DFT results

Calculations on InAl4P5 (I-4) with r²SCAN yield an E_form of -0.7 eV atom⁻¹. With r²SCAN, we obtain for tetragonal Ge1 Li2 Ni1 (I4/mmm, No. 139) an E_form of -0.2 eV atom⁻¹. Calculations on trigonal I10 Sn1 Tl6 (P-31m, No. 162) with r2SCAN+rVV10 yield an E_form of -0.6 eV atom⁻¹. In experiments on Fe2O3(H2O) (phase not stated), the formation enthalpy is -1118.8 kJ/mol (298 K). Calculations on akaganeite (FeO(OH)) (I4/m, No. 87) with GGA-PBE yield an E_form of -1.1 eV atom⁻¹. Calculations on tetragonal Pt4 Zr1 (P4/m, No. 83) with GGA-PBE yield an E_form of -0.8 eV atom⁻¹. Calculations on HoIrSi (Pnma) with GGA-PBE yield an E_form of -1.1 eV atom⁻¹. With r2SCAN+rVV10, we obtain for orthorhombic F7 Pd1 Ru1 (Imma, No. 74) an E_form of -1.8 eV atom⁻¹. Experiment gives Cs2ZrCl6 (Fm-3m) a formation enthalpy of -1992 kJ/mol (298 K). Calculations on Cs2ZrCl6 (P-3m1) with r2SCAN+rVV10 yield an E_form of -2.4 eV atom⁻¹. Calculations on hexagonal In2 La3 Li3 Tl1 (P-62m, No. 189) with r²SCAN yield an E_form of -0.4 eV atom⁻¹. Calculations on tetragonal B1 Li1 Mg1 N2 (I-4m2, No. 119) with r²SCAN yield an E_form of -1.1 eV atom⁻¹. With r²SCAN, we obtain for ferroelectric SnPS3 an E_form of -0.4 eV atom⁻¹. With r2SCAN+rVV10, we obtain for CaOCl (R-3m) (no spin) an E_form of -2.0 eV atom⁻¹.